Calculations on hcp Hf with PBEsol yield a density ρ of 13.76 g/cm3, an average nearest-neighbour interatomic distance of 3.092 Å, a lattice parameter a of 3.156 Å, a c-axis length of 4.995 Å and a mean Hf-site bond distance (CN = 12) of 3.124 Å. In experiments on Hf (P63/mmc), the density is 13.31 g/cm³ (α, hexagonal, 293 K) and a = 3.195, c = 5.051 Å (α).
With r²SCAN, we obtain for cubic Hf₄CN₃ (Pm3̄m) (-0.5% biaxial strain in the (001) plane) a density ρ of 13.72 g/cm3, an average nearest-neighbour interatomic distance of 2.260 Å, a shortest N nearest-neighbour distance of 2.260 Å, a maximum first-shell N–neighbour separation r_max of 2.275 Å and an out-of-plane strain ε_⊥ for the (001) orientation of 0.202 %.
Calculations on trigonal In₄GaAlSb₆ (P3m1) with PBEsol yield a density ρ of 5.452 g/cm3, an average nearest-neighbour interatomic distance of 2.747 Å, a lattice parameter a of 4.504 Å, a c-axis length of 22.30 Å and a mean first-shell distance ⟨R⟩ for the Sb site of 2.766 Å.
Calculations on monoclinic MoSnS₃Se (Pm) with r2SCAN+rVV10 yield a density ρ of 4.912 g/cm3, an average nearest-neighbour interatomic distance of 2.467 Å, a lattice parameter a of 6.502 Å, a b-axis length of 3.395 Å, a c-axis length of 6.541 Å and a cell angle beta (conventional cell) of 114.1 °.
Calculations on hexagonal PtSi (P6₃/mmc) with r²SCAN yield a density ρ of 11.70 g/cm3, an average nearest-neighbour interatomic distance of 2.521 Å, a lattice parameter a of 3.716 Å, a c-axis length of 5.299 Å and a d_min(Pt–any atom) of 2.521 Å. When PtSi (MnP type, Pnma) is measured, the density is 12.4 g/cm³.
With PBEsol, we obtain for willemite-II Si₃N₄ (I4̄3d) (+1% biaxial strain in the (001) plane) a density ρ of 3.433 g/cm3, an average nearest-neighbour interatomic distance of 1.751 Å, a shortest Si nearest-neighbour distance of 1.751 Å, a maximum first-shell Si–neighbour separation r_max of 1.754 Å and an out-of-plane strain ε_⊥ for the (001) orientation of -1.079 %. Experimentally, unstrained Si3N4 (phase not stated) has a density of 3.2 g/cm³.
With LDA, we obtain for tetragonal La₂Ag₂Zr₃O₁₀ (I4/mmm) a density ρ of 6.626 g/cm3, an average nearest-neighbour interatomic distance of 2.078 Å, a lattice parameter a of 3.982 Å, a c-axis length of 29.32 Å and a mean first-shell distance ⟨R⟩ for the Zr site of 2.027 Å.
Calculations on spinel CdIn₂O₄ with PBEsol yield a density ρ of 6.947 g/cm3, an average nearest-neighbour interatomic distance of 2.188 Å, a lattice parameter a of 9.191 Å and a mean Cd-site bond distance (CN = 4) of 2.193 Å. As measured, it has a density of 6.92 g/cm³ (spinel, powder) and a = 9.167 Å (spinel).
With PBE, we obtain for tetragonal BaCaTi₂O₆ (P4/mmm) a density ρ of 4.935 g/cm3, an average nearest-neighbour interatomic distance of 2.122 Å, a lattice parameter a of 3.963 Å, a c-axis length of 7.909 Å and a mean Ca-site bond distance (CN = 12) of 2.748 Å.
With PBE+D3(BJ), we obtain for monoclinic AgPO₂H₂ (C2/m) a density ρ of 3.619 g/cm3, an average nearest-neighbour interatomic distance of 1.614 Å, a lattice parameter a of 9.667 Å, a b-axis length of 7.298 Å, a c-axis length of 4.671 Å and a cell angle beta (conventional cell) of 105.7 °.
With PBEsol, we obtain for Ca2FeTeO6 (Fm-3m) a density ρ of 4.859 g/cm3, an average nearest-neighbour interatomic distance of 2.135 Å, a lattice parameter a of 7.892 Å and a mean Ca-site bond distance (CN = 12) of 2.790 Å.
Calculations on tetragonal In₂NP (P4̄m2) with PBE yield a density ρ of 5.498 g/cm3, an average nearest-neighbour interatomic distance of 2.351 Å, a lattice parameter a of 3.924 Å, a c-axis length of 10.77 Å and a mean In-site bond distance (CN = 4) of 2.388 Å.
Calculations on trigonal KZnErH₆ (P3m1) with PBEsol (remark: not the ground state) yield a density ρ of 5.200 g/cm3, an average nearest-neighbour interatomic distance of 1.913 Å, a lattice parameter a of 5.042 Å and a mean Er-site bond distance (CN = 3) of 2.281 Å.
With PBEsol, we obtain for cubic CaF₂ (Fm3̄m) (-2% biaxial strain in the (001) plane) a density ρ of 3.338 g/cm3, an average nearest-neighbour interatomic distance of 2.328 Å, a shortest F nearest-neighbour distance of 2.328 Å, a maximum first-shell F–neighbour separation r_max of 2.328 Å and an out-of-plane strain ε_⊥ for the (001) orientation of 1.226 %. As measured, unstrained CaF2 (CaF2 type, Fm-3m) has a density of 3.18 g/cm³.
Calculations on monoclinic NbV₃O₈ (P2/m) with PBE yield a density ρ of 4.851 g/cm3, an average nearest-neighbour interatomic distance of 1.924 Å, a lattice parameter a of 4.658 Å, a b-axis length of 2.951 Å, a c-axis length of 9.307 Å and a cell angle beta (conventional cell) of 90.89 °.
Calculations on monoclinic Zr₂GeSiO₈ (C2) with PBEsol yield a density ρ of 2.342 g/cm3, an average nearest-neighbour interatomic distance of 1.727 Å, a lattice parameter a of 8.345 Å, a b-axis length of 8.357 Å, a c-axis length of 8.359 Å and a cell angle beta (conventional cell) of 90.07 °.